Crystal	Space group	Theory	Result
monoclinic KFe2I8 (potassium iron iodide)	No. 12	r2SCAN+U+rVV10	hole effective mass along b 2.4 m₀; hole mass along an axis tilted 30° from [101] 4.2 m₀; hole mass along an axis tilted 5° from [10−1] 13 m₀
tetragonal CuNa2SiS4	No. 82	DFT-r2SCAN	in-plane (ab) hole effective mass 3.8 m₀; effective mass of holes in the c direction 2.5 m₀